At the a calculation of effective masses (r2SCAN on HSE06's structure, without spin-orbit coupling) level, the lead hafnium tin oxide Pb$_2$HfSnO$_6$ (space group No. 146) shows an electron effective mass for density of states calculations of 0.81 mₑ, a density of states effective mass of holes m$_{dh}$ of 3.60 mₑ, a mean hole effective mass m$_h$* of 1.28 mₑ, a smallest vertical gap to the next band up among states near the conduction band edge of 1.47 eV, an electron effective mass in the lightest direction of 0.38 mₑ and a m*$_e$ along the heaviest axis of 0.39 mₑ.
At the r²SCAN level, Zr2ON2 (space group Ibca) shows a ρ of 5.77 g/cm3 and an E$_{coh}$ of 7.15 eV/atom.
At the r2SCAN+rVV10 level, the lanthanum indium arsenide LaInAs (space group No. 129) shows a magnetic moment per atom of 0.00 Bohr magnetons per atom.
According to r²SCAN, Lu$_2$O$_4$ (space group No. 12) has a volume per atom of 12.1 A^3/atom.
At the r2SCANh level, the zinc tin tantalum oxide Zn$_5$Sn$_4$Ta$_2$O$_{18}$ (space group No. 148) shows a magnetic moment per atom of 0.00 Bohr magnetons per atom.
At the r²SCAN level, AgSbO$_3$ (space group No. 216) shows a ρ of 6.79 g/cm3, an energy relative to competing phases of -57 meV per atom and an E$_{coh}$ of 3.94 eV/atom.
According to r²SCAN, Zn$_4$CuBa$_4$Cs$_2$Si$_{29}$ (space group No. 82) has a calculated energy band gap of 0.00 eV.
At the r2SCAN+rVV10 level, Ca2TeSe (space group Pmmn) shows a magnetic moment per atom of 0.00 Bohr magnetons per atom.
According to r2SCAN+rVV10, the titanium tantalum nitride Ti$_3$TaN$_4$ (space group No. 221) has a modulus of rigidity of 199 GPa and a modulus of elasticity in tension of 493 GPa.
According to r²SCAN, the iron cobalt germanide Fe$_6$CoGe (space group No. 123) has a volume per atom of 11.9 A^3/atom.
According to r²SCAN, the Cu-Cd-Al compound Cu$_3$Cd$_2$Al (space group No. 213) has a magnetic moment per atom of 0.00 Bohr magnetons per atom.
According to r²SCAN, the (201) surface of thorium nitride ThN$_2$ (space group No. 12) (remark: on (201), next to N and Th) has a DFT-r2SCAN reaction barrier for H$_2$ dissociation starting from the free molecule and clean surface of 0.3 eV, a r2SCAN E$_{act}$ for H$_2$_ads dissociation of 0.38 eV, a H$_2$ dissociation TS energy (r2SCAN) of 0.30 eV and an E$_{FS}$(H$_2$ dissociation, adjacent fragments, r²SCAN) of -0.32 eV.